Computed values

crystal & symmetry & method & result \\
\hline
WPtCuO6 & Pc & DFT (r2SCAN) & distance between the nearest tungsten and oxygen atoms 1.86 Å; distance between the nearest copper and oxygen atoms 1.93 Å; distance between the nearest platinum and oxygen atoms 1.95 Å \\
Fe3KCl8 & C2/m & r2SCAN+U+rVV10 & DOS at EF 0.67 per eV per atom \\